formula; system; method; shortest distance from the molecule's Hf to the surface's W [Å]; shortest distance from the molecule's N to the surface's W [Å]; height of the precursor's Hf above the undisturbed layer's top heavy atom [Å]; net Bader charge of the adsorbed molecule [e]
bare (110) face of tungsten; "tetrakis(dimethylamido)hafnium adsorbed on a full inhibitor layer of (diethylamino)trimethylsilane (bound by SiMe3(NEt2) → SiC7H18N* + ½ H2; 2.0 per nm²), less one molecule per cell,, surface cell area 1.48 nm²"; r2SCAN+rVV10; 3.21; 2.23; -1.6; -0.29